formula  case  method  remark  NQCC C_Q for ¹⁷O [MHz]
low-density amorphous InGaZnO4 (5.53 g/cm³)  O atom (bonded to 2 In and 1 Ga; 3.77 Å from the defect) at an O vacancy (charge 0; the missing O was bonded to 2 In and 1 Ga; nearest metals Ga at 1.8 Å, In at 1.8 Å, In at 2.7 Å, Ga at 2.9 Å and Zn at 3.3 Å)  LAK on r2SCAN geometries  such values missed their lab check; a learned potential made the glass  3.51